Simulation summary

Crystal, Space group, Case, Functional, Average volume per atom [Å^3/atom]
Cu3 Te2, P4mm, -, SevenNet-0 (machine-learned potential), 20
1T-HfS2, -, external pressure of 2 GPa, optB88-vdW, 21
Hg1 Na2 Te2, I4/mmm, -, PBEsol+D3(BJ), 33
Br2 Cl2 Li2 Mg1, Cmmm, -, DFT-r2SCAN, 22